Relaxed structures from a DFT study of these cases:
- H2 adsorbed on a full inhibitor layer of thiophene (bound by thiophene → C4H3S* + ½ H2; 4.7 per nm²) on bare Cu(111)
- the reaction C4H3S* + H2 → thiophene + H* at a full inhibitor layer of thiophene (bound by thiophene → C4H3S* + ½ H2; 4.7 per nm²) on bare Cu(111)

They can include metastable forms and reference structures, such as a clean host or a free molecule. Learned potentials proposed many of the starting structures, and made any amorphous part.

A slab (C28Cu108H21S7), relaxed in r2SCAN+rVV10 with the first 54 atoms held:
164
Lattice="13.0813 0 0 -6.5407 11.3288 0 0 0 27.5" pbc="T T F"
Cu 2.907 0 6
Cu 7.267 0 6
Cu 11.628 0 6
Cu 0.727 1.259 6
Cu 5.087 1.259 6
Cu 9.448 1.259 6
Cu -1.454 2.518 6
Cu 2.907 2.518 6
Cu 7.267 2.518 6
Cu 0.727 3.776 6
Cu 5.087 3.776 6
Cu 9.448 3.776 6
Cu -1.454 5.035 6
Cu 2.907 5.035 6
Cu 7.267 5.035 6
Cu -3.634 6.294 6
Cu 0.727 6.294 6
Cu 5.087 6.294 6
Cu -1.454 7.553 6
Cu 2.907 7.553 6
Cu 7.267 7.553 6
Cu -3.634 8.811 6
Cu 0.727 8.811 6
Cu 5.087 8.811 6
Cu -5.814 10.07 6
Cu -1.453 10.07 6
Cu 2.907 10.07 6
Cu 1.454 0 8.055
Cu 5.814 0 8.055
Cu 10.174 0 8.055
Cu -0.727 1.259 8.055
Cu 3.634 1.259 8.055
Cu 7.994 1.259 8.055
Cu 1.454 2.518 8.055
Cu 5.814 2.518 8.055
Cu 10.174 2.518 8.055
Cu -0.727 3.776 8.055
Cu 3.634 3.776 8.055
Cu 7.994 3.776 8.055
Cu -2.907 5.035 8.055
Cu 1.454 5.035 8.055
Cu 5.814 5.035 8.055
Cu -0.727 6.294 8.055
Cu 3.634 6.294 8.055
Cu 7.994 6.294 8.055
Cu -2.907 7.553 8.055
Cu 1.454 7.553 8.055
Cu 5.814 7.553 8.055
Cu -5.087 8.811 8.055
Cu -0.727 8.811 8.055
Cu 3.634 8.811 8.055
Cu -2.907 10.07 8.055
Cu 1.454 10.07 8.055
Cu 5.814 10.07 8.055
Cu 2.162 1.235 10.077
Cu 6.53 1.252 10.08
Cu 10.893 1.284 10.126
Cu -0.016 2.481 10.11
Cu 4.359 2.501 10.068
Cu 8.719 2.477 10.136
Cu -2.178 3.773 10.089
Cu 2.168 3.772 10.052
Cu 6.521 3.756 10.09
Cu -0.013 5.05 10.126
Cu 4.391 5.029 10.146
Cu 8.72 5.027 10.067
Cu -2.171 6.275 10.137
Cu 2.173 6.292 10.074
Cu 6.534 6.297 10.08
Cu -0.018 7.532 10.124
Cu 4.335 7.526 10.145
Cu 8.695 7.561 10.134
Cu -2.194 8.795 10.073
Cu 2.205 8.808 10.131
Cu 6.537 8.804 10.115
Cu -4.349 10.042 10.146
Cu -0.01 10.05 10.064
Cu 4.348 10.049 10.096
Cu 2.187 11.316 10.081
Cu 6.539 11.312 10.09
Cu 4.327 0.013 10.162
Cu 2.887 2.524 12.021
Cu 0.755 3.758 12.048
Cu 0.683 11.312 12.046
Cu 11.635 0.004 12.058
Cu 7.283 2.484 12.141
Cu 9.409 3.767 12.093
Cu 2.908 4.995 12.055
Cu 7.266 4.993 12.05
Cu 9.407 6.244 12.079
Cu 0.712 8.839 12.069
Cu 5.056 8.834 12.128
Cu -1.45 10.071 12.082
Cu 2.883 0.033 12.22
Cu 0.701 1.234 12.18
Cu 9.441 1.216 12.235
Cu 5.105 1.272 12.202
Cu -1.434 2.546 12.223
Cu 5.039 3.723 12.204
Cu -1.475 5.011 12.234
Cu 5.123 6.247 12.219
Cu 0.743 6.279 12.211
Cu 2.854 7.522 12.234
Cu 7.241 7.542 12.211
Cu -1.449 7.569 12.193
Cu -3.604 8.769 12.226
Cu 7.24 10.045 12.151
Cu 2.893 10.087 12.22
C 1.742 0.305 13.834
C 5.955 7.067 13.845
C -2.391 8.515 13.841
C 5.338 2.635 13.865
C -1.515 3.671 13.891
C 1.85 6.72 13.876
C 2.95 11.279 13.874
H 1.617 2.427 14.356
H -1.755 10.545 14.379
H 11.574 0.095 14.514
H 7.751 6.046 14.546
C 1.385 1.404 14.631
S 6.724 3.359 14.635
H 0.407 4.44 14.578
H 0.605 8.355 14.603
H 3.761 1.353 14.651
S 10.059 3.409 14.731
S 2.764 5.486 14.724
S 4.84 8.145 14.653
C -1.933 9.522 14.703
S -5.242 10.196 14.726
C 10.529 0.032 14.805
C 4.67 1.901 14.848
C -0.613 4.177 14.829
C 6.934 6.717 14.779
S -2.579 7.077 14.806
S 1.458 11.234 14.78
C 1.241 7.513 14.851
C 0.787 1.083 15.87
C -1.754 9.132 16.043
C 5.261 1.933 16.131
C -1.125 4.343 16.132
C 6.773 7.287 16.061
C 5.667 8.097 16.147
C -5.872 11.062 16.063
C 10.128 0.049 16.154
C 6.399 2.697 16.178
C 10.637 3.975 16.237
C 1.511 7.142 16.185
C 2.328 6.043 16.279
C -2.07 7.811 16.257
C 2.222 11.315 16.303
H 0.469 1.828 16.59
H -1.409 9.802 16.821
H 7.443 7.095 16.89
H 6.82 10.54 16.923
H 10.818 0.127 16.985
H 4.841 1.425 16.991
H 7.032 2.909 17.026
H -0.536 4.726 16.957
H 1.116 7.672 17.043
H 5.279 8.62 17.008
H 10.009 3.977 17.116
H 2.705 5.559 17.168
H -2.007 7.248 17.176
H 1.649 11.316 17.219

A slab (C28Cu108H23S7), relaxed in r2SCAN+rVV10 with the first 54 atoms held:
166
Lattice="13.0813 0 0 -6.5407 11.3288 0 0 0 27.5" pbc="T T F"
Cu 2.907 0 6
Cu 7.267 0 6
Cu 11.628 0 6
Cu 0.727 1.259 6
Cu 5.087 1.259 6
Cu 9.448 1.259 6
Cu -1.454 2.518 6
Cu 2.907 2.518 6
Cu 7.267 2.518 6
Cu 0.727 3.776 6
Cu 5.087 3.776 6
Cu 9.448 3.776 6
Cu -1.454 5.035 6
Cu 2.907 5.035 6
Cu 7.267 5.035 6
Cu -3.634 6.294 6
Cu 0.727 6.294 6
Cu 5.087 6.294 6
Cu -1.454 7.553 6
Cu 2.907 7.553 6
Cu 7.267 7.553 6
Cu -3.634 8.811 6
Cu 0.727 8.811 6
Cu 5.087 8.811 6
Cu -5.814 10.07 6
Cu -1.453 10.07 6
Cu 2.907 10.07 6
Cu 1.454 0 8.055
Cu 5.814 0 8.055
Cu 10.174 0 8.055
Cu -0.727 1.259 8.055
Cu 3.634 1.259 8.055
Cu 7.994 1.259 8.055
Cu 1.454 2.518 8.055
Cu 5.814 2.518 8.055
Cu 10.174 2.518 8.055
Cu -0.727 3.776 8.055
Cu 3.634 3.776 8.055
Cu 7.994 3.776 8.055
Cu -2.907 5.035 8.055
Cu 1.454 5.035 8.055
Cu 5.814 5.035 8.055
Cu -0.727 6.294 8.055
Cu 3.634 6.294 8.055
Cu 7.994 6.294 8.055
Cu -2.907 7.553 8.055
Cu 1.454 7.553 8.055
Cu 5.814 7.553 8.055
Cu -5.087 8.811 8.055
Cu -0.727 8.811 8.055
Cu 3.634 8.811 8.055
Cu -2.907 10.07 8.055
Cu 1.454 10.07 8.055
Cu 5.814 10.07 8.055
Cu 2.161 1.234 10.077
Cu 6.53 1.253 10.08
Cu 10.893 1.285 10.127
Cu -0.016 2.481 10.11
Cu 4.359 2.501 10.069
Cu 8.719 2.478 10.135
Cu -2.178 3.773 10.089
Cu 2.168 3.773 10.053
Cu 6.52 3.756 10.09
Cu -0.014 5.05 10.124
Cu 4.388 5.03 10.149
Cu 8.719 5.027 10.067
Cu -2.171 6.275 10.137
Cu 2.172 6.293 10.074
Cu 6.533 6.297 10.081
Cu -0.017 7.532 10.125
Cu 4.335 7.527 10.143
Cu 8.693 7.56 10.133
Cu -2.194 8.795 10.072
Cu 2.205 8.808 10.132
Cu 6.538 8.804 10.114
Cu -4.349 10.042 10.145
Cu -0.01 10.05 10.063
Cu 4.349 10.049 10.097
Cu 2.188 11.316 10.08
Cu 6.538 11.311 10.09
Cu 4.328 0.014 10.163
Cu 2.886 2.525 12.02
Cu 0.752 3.757 12.048
Cu 7.265 4.993 12.048
Cu 0.684 11.312 12.044
Cu 11.634 0.004 12.059
Cu 7.284 2.484 12.14
Cu 9.41 3.767 12.092
Cu 2.902 4.994 12.061
Cu 9.406 6.244 12.078
Cu 0.714 8.84 12.069
Cu 5.058 8.834 12.128
Cu -1.45 10.072 12.081
Cu 2.883 0.034 12.22
Cu 0.699 1.233 12.18
Cu 9.441 1.216 12.234
Cu 5.105 1.273 12.203
Cu -1.434 2.547 12.225
Cu 5.037 3.725 12.205
Cu -1.475 5.013 12.235
Cu 0.744 6.278 12.211
Cu 5.12 6.25 12.218
Cu 2.855 7.523 12.231
Cu 7.242 7.543 12.212
Cu -1.449 7.569 12.194
Cu -3.603 8.77 12.223
Cu 7.241 10.046 12.151
Cu 2.897 10.087 12.221
C 1.743 0.308 13.834
C 5.942 7.075 13.845
C -2.397 8.513 13.84
C 5.345 2.637 13.863
C -1.501 3.68 13.893
C 1.887 6.723 13.872
C 2.951 11.29 13.874
H 1.615 2.432 14.351
H -1.747 10.536 14.386
H 11.568 0.148 14.522
H 7.725 6.024 14.531
C 1.387 1.408 14.63
S 6.75 3.334 14.621
H 0.424 4.445 14.574
H 0.559 8.298 14.589
H 3.757 1.373 14.656
S 10.076 3.416 14.738
S 2.808 5.497 14.726
S 4.849 8.168 14.664
C -1.936 9.515 14.707
S -5.235 10.201 14.731
C 10.525 0.05 14.809
C 4.677 1.905 14.847
C -0.595 4.183 14.828
C 6.922 6.708 14.771
S -2.605 7.074 14.801
C 1.211 7.468 14.841
S 1.458 11.184 14.774
C 0.795 1.09 15.873
C -1.769 9.119 16.047
C 5.284 1.917 16.123
C -1.103 4.345 16.134
C 6.781 7.279 16.054
C -5.86 11.069 16.069
C 10.12 0.024 16.157
C 6.435 2.662 16.162
C 10.66 3.975 16.243
C 1.434 7.068 16.175
C 5.689 8.105 16.15
C 2.285 5.995 16.275
C -2.098 7.801 16.257
C 2.216 11.25 16.301
H 0.478 1.836 16.592
H -1.424 9.785 16.83
H 7.455 7.076 16.877
H 6.838 10.549 16.933
H 10.807 0.1 16.991
H 4.868 1.408 16.985
H 7.082 2.858 17.005
H -0.512 4.723 16.959
H 0.983 7.558 17.028
H 5.319 8.634 17.016
H 10.036 3.976 17.125
H 2.641 5.502 17.168
H -2.049 7.236 17.176
H 1.641 11.213 17.215
H 3.012 8.959 18.234
H 3.083 8.815 18.96

A slab (C28Cu108H23S7), relaxed in r2SCAN+rVV10 with the first 54 atoms held:
166
Lattice="13.0813 0 0 -6.5407 11.3288 0 0 0 27.5" pbc="T T F"
Cu 2.907 0 6
Cu 7.267 0 6
Cu 11.628 0 6
Cu 0.727 1.259 6
Cu 5.087 1.259 6
Cu 9.448 1.259 6
Cu -1.454 2.518 6
Cu 2.907 2.518 6
Cu 7.267 2.518 6
Cu 0.727 3.776 6
Cu 5.087 3.776 6
Cu 9.448 3.776 6
Cu -1.454 5.035 6
Cu 2.907 5.035 6
Cu 7.267 5.035 6
Cu -3.634 6.294 6
Cu 0.727 6.294 6
Cu 5.087 6.294 6
Cu -1.454 7.553 6
Cu 2.907 7.553 6
Cu 7.267 7.553 6
Cu -3.634 8.811 6
Cu 0.727 8.811 6
Cu 5.087 8.811 6
Cu -5.814 10.07 6
Cu -1.453 10.07 6
Cu 2.907 10.07 6
Cu 1.454 0 8.055
Cu 5.814 0 8.055
Cu 10.174 0 8.055
Cu -0.727 1.259 8.055
Cu 3.634 1.259 8.055
Cu 7.994 1.259 8.055
Cu 1.454 2.518 8.055
Cu 5.814 2.518 8.055
Cu 10.174 2.518 8.055
Cu -0.727 3.776 8.055
Cu 3.634 3.776 8.055
Cu 7.994 3.776 8.055
Cu -2.907 5.035 8.055
Cu 1.454 5.035 8.055
Cu 5.814 5.035 8.055
Cu -0.727 6.294 8.055
Cu 3.634 6.294 8.055
Cu 7.994 6.294 8.055
Cu -2.907 7.553 8.055
Cu 1.454 7.553 8.055
Cu 5.814 7.553 8.055
Cu -5.087 8.811 8.055
Cu -0.727 8.811 8.055
Cu 3.634 8.811 8.055
Cu -2.907 10.07 8.055
Cu 1.454 10.07 8.055
Cu 5.814 10.07 8.055
Cu 2.161 1.234 10.076
Cu 6.529 1.254 10.081
Cu 10.893 1.284 10.128
Cu -0.016 2.481 10.11
Cu 4.359 2.502 10.069
Cu 8.719 2.477 10.136
Cu -2.178 3.773 10.089
Cu 2.167 3.773 10.053
Cu 6.521 3.756 10.09
Cu -0.013 5.05 10.125
Cu 4.389 5.03 10.148
Cu 8.72 5.027 10.067
Cu -2.171 6.275 10.137
Cu 2.172 6.292 10.074
Cu 6.533 6.297 10.081
Cu -0.018 7.532 10.124
Cu 4.334 7.526 10.145
Cu 8.694 7.56 10.134
Cu -2.193 8.796 10.072
Cu 2.204 8.806 10.131
Cu 6.538 8.804 10.113
Cu -4.348 10.042 10.147
Cu 4.35 10.048 10.095
Cu -0.009 10.051 10.063
Cu 2.187 11.316 10.081
Cu 6.538 11.311 10.09
Cu 4.327 0.014 10.161
Cu 2.885 2.524 12.019
Cu 0.753 3.757 12.049
Cu 7.266 4.994 12.048
Cu 0.684 11.314 12.047
Cu 11.635 0.001 12.059
Cu 7.284 2.485 12.143
Cu 9.41 3.767 12.091
Cu 2.904 4.994 12.058
Cu 9.408 6.244 12.08
Cu 0.712 8.841 12.068
Cu 5.058 8.831 12.127
Cu 7.241 10.044 12.149
Cu -1.452 10.074 12.078
Cu 2.883 0.033 12.221
Cu 0.701 1.231 12.18
Cu 9.442 1.216 12.236
Cu 5.103 1.272 12.203
Cu -1.431 2.546 12.224
Cu 5.038 3.725 12.206
Cu -1.473 5.012 12.235
Cu 5.121 6.249 12.22
Cu 0.743 6.278 12.211
Cu 2.853 7.522 12.233
Cu 7.243 7.543 12.213
Cu -1.45 7.572 12.193
Cu -3.604 8.768 12.227
Cu 2.898 10.084 12.214
C 1.74 0.311 13.835
C 5.95 7.071 13.847
C -2.388 8.493 13.843
C 5.344 2.647 13.866
C -1.499 3.677 13.894
C 1.869 6.714 13.874
C 2.962 11.269 13.868
H 1.623 2.434 14.355
H -1.767 10.528 14.377
H 11.578 0.139 14.517
H 7.74 6.032 14.536
C 1.392 1.411 14.634
H 3.755 1.377 14.646
S 6.756 3.326 14.63
H 0.42 4.436 14.597
H 0.575 8.309 14.603
S 10.067 3.417 14.721
S 2.792 5.484 14.719
S 4.848 8.156 14.663
C -1.947 9.507 14.705
S -5.245 10.205 14.73
C 10.534 0.045 14.803
C 4.678 1.901 14.841
C -0.602 4.174 14.841
C 6.931 6.71 14.775
S -2.584 7.059 14.813
S 1.468 11.169 14.768
C 1.223 7.476 14.85
C 0.803 1.094 15.878
C 5.292 1.889 16.114
C -1.124 4.337 16.141
C 6.78 7.278 16.059
C -1.792 9.127 16.051
C -5.861 11.073 16.071
C 10.127 0.043 16.151
C 6.447 2.628 16.16
C 10.635 3.974 16.233
C 1.473 7.087 16.183
C 5.683 8.096 16.153
C 2.311 6.004 16.275
C -2.107 7.807 16.269
C 2.223 11.269 16.295
H 0.497 1.839 16.601
H -1.466 9.805 16.831
H 7.452 7.077 16.885
H 6.835 10.554 16.934
H 10.812 0.132 16.985
H 4.879 1.366 16.968
H 7.105 2.798 16.999
H -0.541 4.713 16.973
H 1.049 7.593 17.041
H 5.305 8.622 17.017
H 9.997 3.984 17.106
H 2.68 5.512 17.163
H -2.063 7.252 17.194
H 1.647 11.246 17.208
H 11.594 2.168 18.436
H 11.789 1.923 19.111

A slab (C28Cu108H21S7), relaxed in r2SCAN+rVV10 with the first 54 atoms held:
164
Lattice="13.0813 0 0 -6.5407 11.3288 0 0 0 27.5" pbc="T T F"
Cu 2.907 0 6
Cu 7.267 0 6
Cu 11.628 0 6
Cu 0.727 1.259 6
Cu 5.087 1.259 6
Cu 9.448 1.259 6
Cu -1.454 2.518 6
Cu 2.907 2.518 6
Cu 7.267 2.518 6
Cu 0.727 3.776 6
Cu 5.087 3.776 6
Cu 9.448 3.776 6
Cu -1.454 5.035 6
Cu 2.907 5.035 6
Cu 7.267 5.035 6
Cu -3.634 6.294 6
Cu 0.727 6.294 6
Cu 5.087 6.294 6
Cu -1.454 7.553 6
Cu 2.907 7.553 6
Cu 7.267 7.553 6
Cu -3.634 8.811 6
Cu 0.727 8.811 6
Cu 5.087 8.811 6
Cu -5.814 10.07 6
Cu -1.453 10.07 6
Cu 2.907 10.07 6
Cu 1.454 0 8.055
Cu 5.814 0 8.055
Cu 10.174 0 8.055
Cu -0.727 1.259 8.055
Cu 3.634 1.259 8.055
Cu 7.994 1.259 8.055
Cu 1.454 2.518 8.055
Cu 5.814 2.518 8.055
Cu 10.174 2.518 8.055
Cu -0.727 3.776 8.055
Cu 3.634 3.776 8.055
Cu 7.994 3.776 8.055
Cu -2.907 5.035 8.055
Cu 1.454 5.035 8.055
Cu 5.814 5.035 8.055
Cu -0.727 6.294 8.055
Cu 3.634 6.294 8.055
Cu 7.994 6.294 8.055
Cu -2.907 7.553 8.055
Cu 1.454 7.553 8.055
Cu 5.814 7.553 8.055
Cu -5.087 8.811 8.055
Cu -0.727 8.811 8.055
Cu 3.634 8.811 8.055
Cu -2.907 10.07 8.055
Cu 1.454 10.07 8.055
Cu 5.814 10.07 8.055
Cu 2.161 1.234 10.077
Cu 6.529 1.254 10.082
Cu 10.893 1.285 10.127
Cu -0.016 2.481 10.111
Cu 4.359 2.502 10.07
Cu 8.718 2.477 10.135
Cu -2.178 3.773 10.088
Cu 2.167 3.773 10.053
Cu 6.52 3.755 10.091
Cu -0.014 5.05 10.124
Cu 4.389 5.029 10.149
Cu 8.72 5.028 10.066
Cu -2.171 6.275 10.137
Cu 2.173 6.292 10.074
Cu 6.533 6.297 10.081
Cu -0.018 7.532 10.125
Cu 4.335 7.526 10.143
Cu 8.694 7.56 10.134
Cu -2.193 8.796 10.072
Cu 2.205 8.807 10.131
Cu 6.539 8.805 10.114
Cu -4.348 10.041 10.147
Cu 4.35 10.049 10.094
Cu -0.009 10.051 10.063
Cu 2.187 11.316 10.081
Cu 6.538 11.311 10.09
Cu 4.327 0.014 10.16
Cu 2.885 2.524 12.02
Cu 7.265 4.994 12.048
Cu 0.685 11.313 12.047
Cu 11.634 0.002 12.06
Cu 7.285 2.484 12.145
Cu 0.752 3.756 12.05
Cu 9.41 3.767 12.088
Cu 2.902 4.995 12.061
Cu 9.406 6.243 12.079
Cu 0.714 8.842 12.069
Cu 5.059 8.832 12.124
Cu -1.45 10.075 12.077
Cu 2.883 0.031 12.221
Cu 0.7 1.232 12.181
Cu 9.442 1.218 12.233
Cu 5.103 1.271 12.202
Cu -1.432 2.548 12.226
Cu 5.037 3.726 12.207
Cu -1.476 5.012 12.235
Cu 5.12 6.249 12.219
Cu 0.743 6.277 12.209
Cu 2.854 7.523 12.233
Cu 7.241 7.542 12.213
Cu -1.448 7.572 12.193
Cu -3.601 8.766 12.228
Cu 7.243 10.045 12.151
Cu 2.901 10.085 12.214
C 1.739 0.292 13.836
C 5.946 7.073 13.846
C -2.385 8.488 13.845
C 5.343 2.64 13.862
C -1.493 3.69 13.894
C 1.874 6.709 13.873
C 2.983 11.287 13.866
H 1.617 2.414 14.361
H -1.736 10.515 14.378
H 11.599 0.182 14.509
H 7.723 6.018 14.543
C 1.391 1.39 14.639
H 3.76 1.362 14.643
S 6.761 3.312 14.623
H 0.434 4.442 14.584
H 0.553 8.287 14.595
S 10.084 3.42 14.736
S 2.803 5.488 14.724
S 4.845 8.161 14.66
C -1.931 9.497 14.707
S -5.234 10.183 14.731
C 10.559 0.061 14.797
C 4.684 1.885 14.836
C -0.585 4.176 14.836
C 6.916 6.699 14.781
S -2.601 7.058 14.816
C 1.21 7.461 14.845
S 1.496 11.147 14.771
C 0.81 1.068 15.886
C 10.16 0.02 16.147
C 5.307 1.863 16.105
C 6.461 2.602 16.149
C -1.09 4.32 16.145
C 6.759 7.26 16.067
C -1.781 9.115 16.053
C -5.847 11.046 16.077
C 10.672 3.953 16.249
C 1.452 7.073 16.179
C 5.667 8.087 16.156
C 2.303 6 16.276
C -2.113 7.799 16.271
C 2.258 11.218 16.296
H 0.501 1.811 16.611
H -1.442 9.788 16.832
H 7.422 7.049 16.897
H 6.856 10.522 16.941
H 10.849 0.102 16.978
H 4.898 1.335 16.958
H 7.122 2.768 16.987
H -0.497 4.686 16.974
H 1.014 7.572 17.034
H 5.285 8.61 17.02
H 10.048 3.941 17.132
H 2.669 5.511 17.167
H -2.072 7.243 17.196
H 1.689 11.161 17.212

A slab (C28Cu108H21S7), relaxed in r2SCAN+rVV10 with the first 54 atoms held:
164
Lattice="13.0813 0 0 -6.5407 11.3288 0 0 0 27.5" pbc="T T F"
Cu 2.907 0 6
Cu 7.267 0 6
Cu 11.628 0 6
Cu 0.727 1.259 6
Cu 5.087 1.259 6
Cu 9.448 1.259 6
Cu -1.454 2.518 6
Cu 2.907 2.518 6
Cu 7.267 2.518 6
Cu 0.727 3.776 6
Cu 5.087 3.776 6
Cu 9.448 3.776 6
Cu -1.454 5.035 6
Cu 2.907 5.035 6
Cu 7.267 5.035 6
Cu -3.634 6.294 6
Cu 0.727 6.294 6
Cu 5.087 6.294 6
Cu -1.454 7.553 6
Cu 2.907 7.553 6
Cu 7.267 7.553 6
Cu -3.634 8.811 6
Cu 0.727 8.811 6
Cu 5.087 8.811 6
Cu -5.814 10.07 6
Cu -1.453 10.07 6
Cu 2.907 10.07 6
Cu 1.454 0 8.055
Cu 5.814 0 8.055
Cu 10.174 0 8.055
Cu -0.727 1.259 8.055
Cu 3.634 1.259 8.055
Cu 7.994 1.259 8.055
Cu 1.454 2.518 8.055
Cu 5.814 2.518 8.055
Cu 10.174 2.518 8.055
Cu -0.727 3.776 8.055
Cu 3.634 3.776 8.055
Cu 7.994 3.776 8.055
Cu -2.907 5.035 8.055
Cu 1.454 5.035 8.055
Cu 5.814 5.035 8.055
Cu -0.727 6.294 8.055
Cu 3.634 6.294 8.055
Cu 7.994 6.294 8.055
Cu -2.907 7.553 8.055
Cu 1.454 7.553 8.055
Cu 5.814 7.553 8.055
Cu -5.087 8.811 8.055
Cu -0.727 8.811 8.055
Cu 3.634 8.811 8.055
Cu -2.907 10.07 8.055
Cu 1.454 10.07 8.055
Cu 5.814 10.07 8.055
Cu 2.161 1.234 10.076
Cu 6.53 1.254 10.081
Cu 10.894 1.285 10.126
Cu -0.016 2.48 10.11
Cu 4.359 2.502 10.07
Cu 8.717 2.478 10.135
Cu -2.178 3.772 10.089
Cu 2.167 3.773 10.053
Cu 6.521 3.756 10.091
Cu -0.013 5.049 10.124
Cu 4.388 5.029 10.15
Cu 8.72 5.029 10.066
Cu -2.17 6.274 10.138
Cu 2.173 6.293 10.074
Cu 6.532 6.297 10.081
Cu -0.018 7.531 10.126
Cu 4.334 7.526 10.142
Cu 8.694 7.56 10.135
Cu -2.194 8.795 10.072
Cu 2.205 8.808 10.133
Cu 6.539 8.804 10.114
Cu -4.348 10.04 10.146
Cu -0.009 10.05 10.062
Cu 4.35 10.05 10.094
Cu 2.187 11.316 10.081
Cu 6.538 11.311 10.09
Cu 4.326 0.014 10.159
Cu 2.884 2.523 12.02
Cu 0.75 3.754 12.05
Cu 7.266 4.995 12.048
Cu 0.685 11.312 12.045
Cu 11.635 0.003 12.059
Cu 7.282 2.485 12.146
Cu 9.409 3.769 12.088
Cu 2.9 4.993 12.06
Cu 9.407 6.244 12.081
Cu 0.714 8.841 12.07
Cu 5.06 8.834 12.123
Cu -1.451 10.075 12.074
Cu 2.883 0.031 12.22
Cu 0.701 1.23 12.179
Cu 9.44 1.221 12.229
Cu 5.103 1.269 12.201
Cu -1.432 2.548 12.228
Cu 5.038 3.727 12.206
Cu -1.475 5.011 12.235
Cu 0.743 6.276 12.207
Cu 5.12 6.251 12.218
Cu 2.853 7.524 12.235
Cu 7.241 7.542 12.216
Cu -1.448 7.571 12.194
Cu -3.6 8.767 12.228
Cu 7.244 10.047 12.151
Cu 2.902 10.088 12.221
C 1.738 0.283 13.836
C 5.94 7.078 13.847
C -2.383 8.486 13.845
C 9.535 0 13.864
C 5.352 2.645 13.861
C -1.49 3.69 13.895
C 1.89 6.693 13.871
H 1.617 2.404 14.367
H -1.716 10.509 14.376
H 11.606 0.251 14.511
C 1.395 1.379 14.645
H 3.753 1.381 14.632
S 6.775 3.299 14.627
H 0.443 4.43 14.584
H 7.704 6.009 14.554
H 0.523 8.226 14.602
S 10.089 3.422 14.741
S 2.833 5.475 14.712
S 4.839 8.17 14.656
C -1.925 9.493 14.707
S -5.226 10.171 14.732
C 10.571 0.085 14.797
C 4.683 1.893 14.829
C -0.577 4.168 14.838
C 6.899 6.694 14.788
S -2.626 7.064 14.82
C 1.195 7.411 14.847
S 1.514 11.112 14.767
C 0.824 1.053 15.895
C 5.302 1.857 16.098
C 6.465 2.582 16.149
C -1.078 4.307 16.149
C 6.736 7.252 16.074
C -1.789 9.115 16.056
C -5.829 11.03 16.085
C 3.638 11.297 16.144
C 1.426 7.002 16.176
C 5.649 8.087 16.158
C 10.683 3.944 16.255
C 2.298 5.945 16.266
C -2.141 7.805 16.277
C 2.282 11.124 16.291
H 0.519 1.794 16.624
H -1.449 9.787 16.834
H 4.887 1.329 16.949
H 7.39 7.035 16.91
H 6.881 10.503 16.95
H 10.869 0.025 16.976
H 7.125 2.736 16.99
H -0.482 4.667 16.978
H 0.964 7.474 17.035
H 5.264 8.611 17.019
H 10.062 3.929 17.139
H 2.662 5.447 17.153
H -2.118 7.252 17.204
H 1.719 11.005 17.204
